Computed values

At the r2SCAN+rVV10 level, palladium incorporated on the silicon sublattice in 1T-silicon ditelluride (P-3m1) (1/9 substitution) shows a cell length a of 3.793 Å, a unit cell dimension c of 6.704 Å, a mean dopant-site bond length (CN = 6) of 2.702 Å and a ΔV/V (per-atom volumes) of -0.810 %. According to r2SCAN+rVV10, molybdenum incorporated on the rhenium sublattice in nickel perrhenate (NiRe2O8) (P-3m1) (1/6 substitution) has a cell length a of 5.628 Å, a unit cell dimension c of 5.962 Å, a mean dopant-site bond length (CN = 4) of 1.765 Å and a ΔV/V (per-atom volumes) of -0.799 %. At the DFT (r2SCAN) level, oxygen incorporated on the nitrogen sublattice in Zr3InN (Cmcm) (1/6 substitution) shows a cell length a of 3.389 Å, a b lattice parameter of 11.86 Å, a unit cell dimension c of 9.210 Å, a mean dopant-site bond length (CN = 6) of 2.306 Å and a ΔV/V (per-atom volumes) of -0.209 %. According to DFT (r2SCAN), aluminum incorporated on the gallium sublattice (site 2 of 2) in Sc9Ga3O2 (P-3m1) (1/6 substitution) has a cell length a of 6.168 Å, a unit cell dimension c of 7.577 Å, a mean dopant-site bond length (CN = 12) of 3.090 Å and a ΔV/V (per-atom volumes) of 0.505 %. At the DFT (r2SCAN) level, In4GaB2As7 (Imm2) shows a cell length a of 3.975 Å, a b lattice parameter of 28.32 Å and a unit cell dimension c of 5.670 Å. At the DFT-PBEsol level, cadmium incorporated on the gallium sublattice in Ca3Ag3Ga (P-1) (1/4 substitution) shows a cell length a of 4.361 Å, a b lattice parameter of 5.942 Å, a unit cell dimension c of 14.42 Å, a mean dopant-site bond length (CN = 4) of 2.773 Å and a ΔV/V (per-atom volumes) of 1.058 %. According to DFT (r2SCAN), Au8AgIn2 (Immm) has a cell length a of 4.030 Å, a b lattice parameter of 8.626 Å, a unit cell dimension c of 12.00 Å, a ρ_calc of 15.23 g/cm3, a mean nearest-neighbor separation of 2.832 Å and a minimum atomic pair distance r_min of 2.810 Å. At the DFT (r2SCAN) level, I substituting for Te (site 3 of 3) in Sc5GeTe5 (P-1) (1 in 15) shows a cell length a of 5.817 Å, a b lattice parameter of 7.114 Å, a unit cell dimension c of 8.197 Å, a mean dopant-site bond length (CN = 5) of 3.098 Å and a ΔV/V (per-atom volumes) of 0.366 %.